| formula | space group | system | theory | softest optical mode frequency at q = 0 (negative if unstable) [1/cm] |
|---|---|---|---|---|
| Sc$_{4}$As$_{3}$S | Cmmm, #65 | biaxially strained by +1% in the (001) plane | PET-MAD-S 1.6 (machine-learned potential) | 99.62 |